Q: What does r²SCAN+rVV10 give for antipolar o-Hf0.5Zr0.5O2 (Pbca) with 3.12% Ba cation substitution compensated by 1.56% vacancies on the O sublattice (Zr16Hf15BaO63 SQS supercell, one configuration, matched to the polar phase's (111) plane at +3% biaxial strain, own lowest-energy orientation)?
A: The effective coordination of Ba atoms is 7.7, the mean interatomic distance from Ba to its bonded neighbors is 2.649 Å, the effective coordination of Hf atoms is 6.6, the mean interatomic distance from Hf to its bonded neighbors is 2.144 Å, the effective coordination of Zr atoms is 6.5 and the mean interatomic distance from Zr to its bonded neighbors is 2.162 Å.

Task: estimate the r²SCAN+rVV10 result for perovskite BaTiO3 with 2 Ba replaced by Ca and 2 Ti by Zr in a supercell of 8 formula units (one SQS supercell relaxed to zero stress, Cm symmetry) (remark: not checked against measurements; its symmetry isn't settled).
Answer: Ba-site ECoN 11.7, maximum Ba displacement from the ideal position 0.14 Å, ⟨Ti–X⟩ bond length 1.923 Å, shortest Ti–X bond (X = any bonded atom) 1.807 Å, Ti-site ECoN 4.8 and maximum Ti displacement from the ideal position 0.26 Å